DFT results

At the DFT (PBEsol) level, Cr substituting for Ga in Mn2CoGa in F-43m (1 in 8) (remark: doubtful) shows a mean density of states in a window of roughly ±0.4 eV centred on E_F of 0.627 states/eV per atom, a spin polarization around the Fermi energy of 54.66 %, a net spin magnetization integrated over the cell of 19 Bohr magnetons and a maximum spin magnetic moment on a single atom of 2.962 Bohr magnetons. At the r²SCAN+SOC level, an Ag2AuS2(101) slab in I4/mmm (3.6 Å film) shows a mean density of states in a window of roughly ±0.2 eV centred on E_F of 0.293 states/eV per atom. According to DFT (PBEsol), IrAlO4 in P21/c has a volume per atom of 10 Å^3/atom. According to r²SCAN+rVV10, a Cd-for-In substitution (Cd_In) in Al3InZn2O8 in R-3m (1 in 4) has a net spin magnetization integrated over the cell of 1 Bohr magnetons and a maximum spin magnetic moment on a single atom of 0.119 Bohr magnetons.